First-principles data

[DFT-r2SCAN] Pt3Y5 (P63/mcm), (10-11)-oriented surface, top layer YPt, then Y and, on the other side, top layer Y, then Pt: mean surface energy = 1.10 J/m², mean tensile surface stress averaged over directions = 0.4 N/m
[DFT-r2SCAN] VNb4S8 (P63/mmc): formation energy = -1.4 eV/atom
[r2SCAN on a learned potential's paths] Ti6O (P-31c), O migration by the interstitial mechanism, path: the easiest that leads in all three directions: migration barrier in all three directions = 2.70 eV
[r2SCAN with HSE06 band edges] ScAgBaS3 (Pnma), point defect V_S, Wyckoff position 4c at (0.11, 0.25, 0.86) (remark: further charges may be stable): zero phonon line (electron capture at charge +2) = 1.33 eV, relaxation energy (electron capture at charge +2) = 0.64 eV, mean phonon energy (electron capture at charge +2) = 18 meV, lower bound on the Huang Rhys factor (electron capture at charge +2) = 35.1, classical barrier to nonradiative capture (electron capture at charge +2) = 0.19 eV, emission peak if radiative (electron capture at charge +2) = 0.70 eV
[DFT-r2SCAN] CaSiP2O8 (C2/m), (1 1 2)-oriented surface, top layer O, then O and P, from the bulk band edges: electron affinity = 2.4 eV
[DFT-HSE06] bixbyite indium(III) oxide, point defect V_O: net spin moment (charge +2) = 0 μB, net spin moment (charge +1) = 1 μB
[DFT-r2SCAN] W2Sr3O9 (C2/c), self-trapped hole (STH): trapping energy = 0.78 eV, level above valence band = 2.27 eV, distortion energy = 1.49 eV
[DFT-HSE06] Y2Ba2O5 (C2/m), (1 0 0)-oriented surface, top layer O, then Ba, from the bulk band edges: ionization energy = 4.1 eV